At the r²SCAN+rVV10 level, ZrCl4 adsorbed on a full inhibitor layer of aniline (bound by aniline → C6H6N* + ½ H2; 2.0 per nm²) on bare W(110) surface (slab cell with a surface area of 1.48 nm²) (remark: the reference layer relaxed to a lower form) shows a shortest Zr–W distance between the molecule and the surface (Zr in the molecule, W in the surface) of 3.06 angstrom, a shortest Cl–W distance between the molecule and the surface (Cl in the molecule, W in the surface) of 2.49 angstrom, a smallest separation between an Zr atom of the molecule and an N atom of an inhibitor of 1.99 angstrom, a precursor Zr height relative to the top of the undisturbed layer (highest heavy atom) of 0.5 angstrom and a net charge of the adsorbed molecule by Bader charge analysis of -0.56 e.